crystal; symmetry; theory; result
Ag2Au8Bi; C2/m, #12; r²SCAN; "intraband plasma frequency 5.26 eV; square root of the mean-square Fermi velocity 8.92 ×10⁵ m/s; ρ0 × λ 16.7 ×10⁻¹⁶ Ω m²; lowest Drude plasma frequency 4.81 eV; largest intraband plasma frequency 6.05 eV; resistivity–mean free path product along the best axis 13.1 ×10⁻¹⁶ Ω m²"
Zr2CoZn16; R3m, #160; r²SCAN; "μ0M 0.064 T; P(EF) -1 %"